Computed values

crystal  functional  internuclear distance R(F-H) of the ruptured bond in the reaction product [Å]  F–H Mayer bond order in the product (broken bond)  Rh-F distance in the product (new bond) [Å]  Mayer bond order of the new Rh-F bond in the product  Rh-H distance in the product (new bond) [Å]  Mayer bond order of the new Rh-H bond in the product
the gas-phase oxidative addition Rh(C2H4)Cp + HF → RhH(C2H4)CpF  ωB97X-D3(BJ)  2.34  0.00  1.97  0.62  1.53  0.82